{"compound": "MgTaGe", "space_group": "P4/nmm, tetragonal", "method": "DFT (PBEsol)", "electronic DOS in a window of about ±0.2 eV centered on the Fermi energy [states/eV per atom]": 0.377, "direction-averaged ω_p [eV]": 3.986, "Drude plasma frequency for light polarized in the basal plane [eV]": 4.758, "bare c-axis plasma frequency ω_p,c [eV]": 1.543, "direction-averaged ρλ [10⁻¹⁶ Ω m²]": 19.05, "basal-plane resistivity scaling figure of merit (ρ_0λ) [10⁻¹⁶ Ω m²]": 13.75}
{"compound": "TaSi", "space_group": "I41md", "method": "TM", "electronic DOS in a window of about ±0.2 eV centered on the Fermi energy [states/eV per atom]": 0.830, "average Fermi velocity [10⁵ m/s]": 2.422}
{"compound": "ZrTiOSe", "space_group": "P-6m2", "method": "HSE06 hybrid DFT", "electronic DOS in a window of about ±0.2 eV centered on the Fermi energy [states/eV per atom]": 0.527}
{"compound": "Zr₄MgSiC₂", "space_group": "P6̄m2, hexagonal", "method": "HSE06 hybrid DFT", "electronic DOS in a window of about ±0.2 eV centered on the Fermi energy [states/eV per atom]": 0.361}